First-principles data

Within r2SCAN, ErZrBi (P4/nmm) is found to have a spin polarisation in the vicinity of the Fermi level of -70.59 % and a maximum local spin moment of 2.550 Bohr magnetons.
Within r2SCAN, MnAu6Ag2 (C2/m) (-2.4% biaxial strain in the (100) plane) (remark: doubtful) is found to have a spin polarisation in the vicinity of the Fermi level of 3.90 % and an E_strain of 9.296 meV per atom.
Within PBEsol, Heusler NbCo2Al (Fm-3m) (at 2 GPa) (remark: doubtful) is found to have a spin polarisation in the vicinity of the Fermi level of 36.43 %.
WTi3O8 (Immm) (+2.4% biaxial strain in the (001) plane, other dimensions held) was studied in r2SCAN, where its spin polarisation in the vicinity of the Fermi level equals 66.60 %, its maximum local spin moment equals 0.993 Bohr magnetons, its E_strain equals 22.14 meV per atom and its average in-plane stress (tensile positive) equals 13.40 GPa.
Within PBEsol, TiIrCoCu (F-43m) (remark: doubtful) is found to have a spin polarisation in the vicinity of the Fermi level of -43.59 %.
Mn6NiBi2 (P-62m) (-3% biaxial strain in the (10-10) plane, other dimensions held) was studied in optB88-vdW (remark: doubtful), where its spin polarisation in the vicinity of the Fermi level equals 26.50 %.
Within AM05, Ti5Co4Al (P4/mmm) (-3% biaxial strain in the (110) plane) is found to have a spin polarisation in the vicinity of the Fermi level of -0.17 % and a maximum local spin moment of 0.485 Bohr magnetons.
NbV3Se6Te2 (P3m1) (on the lattice of NbZr3Se6Te2) was studied in r2SCAN+D3(BJ), where its spin polarisation in the vicinity of the Fermi level equals 33.21 % and its maximum local spin moment equals 1.545 Bohr magnetons.
Within WC, KReF6 (Fm-3m) (+2% uniaxial strain along [110]) is found to have a spin polarisation in the vicinity of the Fermi level of 100 % and a maximum local spin moment of 1.373 Bohr magnetons.
LaCuSb2O7Cl (P4/mmm) (at 6 GPa) was studied in r2SCAN, where its spin polarisation in the vicinity of the Fermi level equals -65.92 % and its maximum local spin moment equals 0.691 Bohr magnetons.
Within LDA, ZrTiV2Pd12 (I4/mmm) (remark: doubtful: the average over energy may be far from the value at the Fermi level itself, and can even change the other way) is found to have a spin polarisation in the vicinity of the Fermi level of 66.93 %.
Within PBEsol, Mg2ScMoO6 (C2/m) (remark: doubtful) is found to have a spin polarisation in the vicinity of the Fermi level of 86.64 % and a maximum local spin moment of 0.805 Bohr magnetons.
Within r2SCAN, FePdSb (P4/nmm) (remark: doubtful: two programs disagree under PBEsol) is found to have a spin polarisation in the vicinity of the Fermi level of -40.79 %.
Ti3Co2Cu2 (I4/mmm) (at 3 GPa) was studied in PBEsol, where its spin polarisation in the vicinity of the Fermi level equals -28.44 % and its maximum local spin moment equals 0.407 Bohr magnetons.
Within r2SCAN, TiVMo2O6 (R3) (+1% uniaxial strain along [0001]) (remark: doubtful) is found to have a spin polarisation in the vicinity of the Fermi level of -32.07 %, a maximum local spin moment of 1.638 Bohr magnetons and an E_strain of 0.563 meV per atom.
Within PBEsol, Fe3As2O8 (P-1) is found to have a spin polarisation in the vicinity of the Fermi level of -98.13 % and a maximum local spin moment of 3.429 Bohr magnetons.
Fe2AlGe (Fmm2) (spins alternating (001) planes) was studied in PBEsol (remark: doubtful), where its spin polarisation in the vicinity of the Fermi level equals -7.06 %.
Within PBEsol, PdRu6Sn4 (P3m1) (at 9 GPa) (remark: doubtful: the run may have ended in a false, metastable or unconverged electronic or spin state) is found to have a spin polarisation in the vicinity of the Fermi level of -1.31 %.
Within r2SCAN, Ba2CoB2O6 (R-3m) (+3.6% biaxial strain in the (0001) plane, other dimensions held) is found to have a spin polarisation in the vicinity of the Fermi level of -100 %, a maximum local spin moment of 2.689 Bohr magnetons and an average in-plane stress (tensile positive) of 10.52 GPa.
FePdS2 (P-6m2) (-2% uniaxial strain along [0001]) was studied in PBEsol (remark: doubtful), where its spin polarisation in the vicinity of the Fermi level equals -21.48 %, its maximum local spin moment equals 0.762 Bohr magnetons, its spin-orbit-induced magnetic anisotropy energy (positive for an easy axis) equals -0.020 meV per atom, its E_MCA/V (easy axis positive) equals -0.218 MJ/m³ and its axial stress under uniaxial loading (tensile positive) equals -7.410 GPa.
Within rVV10, MnNb2S4Se2 (P3m1) (spins alternating (10-10) planes) (remark: doubtful) is found to have a spin polarisation in the vicinity of the Fermi level of -2.53 %.
AgTlVF6 (F-43m) (-4.5% biaxial strain in the (111) plane) was studied in PBEsol, where its spin polarisation in the vicinity of the Fermi level equals 100 %, its maximum local spin moment equals 0.967 Bohr magnetons, its E_strain equals 5.699 meV per atom and its average in-plane stress (tensile positive) equals -1.112 GPa.
Zr2CoAs2 (P6_3/mmc) was studied in MS-PBEl (remark: doubtful), where its spin polarisation in the vicinity of the Fermi level equals -36.79 %.
Tl2CuNiCl6 (P-3m1) was studied in r2SCAN (remark: doubtful), where its spin polarisation in the vicinity of the Fermi level equals -99.98 %.
ordered NiS0.5Se0.5 (P-4m2) (on the lattice of Pt2SSe) was studied in LAK, where its spin polarisation in the vicinity of the Fermi level equals -32.72 %.
Pb3Ni2O5 (Cmmm) was studied in BEEF-vdW (remark: doubtful), where its spin polarisation in the vicinity of the Fermi level equals -27.69 %.
Cs2KTiF6 (Fm-3m) (-2.25% biaxial strain in the (111) plane) was studied in MS-PBEl, where its spin polarisation in the vicinity of the Fermi level equals 100 % and its maximum local spin moment equals 0.919 Bohr magnetons.
Within vdW-DF2, MnPd3 (P63/mmc) (remark: doubtful) is found to have a spin polarisation in the vicinity of the Fermi level of -26.78 %.
Within AM05, Ba2Cu2NiO2Se2 (I4/mmm) (remark: doubtful) is found to have a spin polarisation in the vicinity of the Fermi level of -25.74 % and a maximum local spin moment of 0.210 Bohr magnetons.
CoAg4Cu5 (P3m1) was studied in PBEsol, where its spin polarisation in the vicinity of the Fermi level equals -30.90 % and its maximum local spin moment equals 1.732 Bohr magnetons.
V3WSi2C6 (P3m1) (P3m1 order with 8% unlike pairs) was studied in r2SCAN, where its spin polarisation in the vicinity of the Fermi level equals 13.10 % and its maximum local spin moment equals 0.495 Bohr magnetons.
Within PBEsol, CuCrO4 (Cmcm) is found to have a spin polarisation in the vicinity of the Fermi level of -49.40 % and a maximum local spin moment of 0.574 Bohr magnetons.